First-principles data

a-SiO2-coated a-InGaZnO4, In atom (bonded to 6 O at 2.03 to 2.37 Å; 3.2 Å from the defect's centre; 1.8 Å into the amorphous InGaZnO4 from the interface) at a Ga vacancy with added H (charge -2; 3.0 Å into the amorphous InGaZnO4 from the interface) in a stack
functional: DFT-HSE06
remark: one small model of the interface; includes a wider rearrangement of the stack
net charge on In from ground-state IAO population analysis: 1.17 e

SiO2 on Si(001), added In atom (bonded to 1 H at 1.98 Å and 3 Si at 2.50 to 2.53 Å; 3.9 Å into the Si from the interface) at In on Si's site with added H (charge 0; 3.2 Å into the Si from the interface) in a stack
functional: DFT-HSE06
remark: one small model of the interface
net charge on In from ground-state IAO population analysis: 0.12 e